Simulation summary

- α-cristobalite SiO2(101) with 4.9 single silanols per nm², band of the O-H stretch of OH bonded to La (one mode per cell) at the reacting site before the step La-O-H* + HfCl4 → La-O-HfCl3* + HCl (earlier: LaCp3 binds at O-H and loses Cp as CpH, then H2O replaces the grafted group's Cp with OH, releasing CpH (twice)), 1.6 nm² cell: GGA-PBEsol (remark: not checked against measurements; other bonds also changed, which the equation doesn't show) infrared intensity (per cell, field normal to the surface) 70 km/mol